Computed values

An ordered alloy with Ta on 1 of 16 Mo sites in Mo (Im-3m) (neutral Mo15Ta cell of symmetry Pm-3m, in tension along [100], other stresses relaxed) was studied in PBEsol (remark: not checked against measurements; earlier instabilities weren't tested; too small to tell from the k-mesh's error), where its relative change in ideal tensile strength (ITS) compared with the undoped material equals -0.6 %.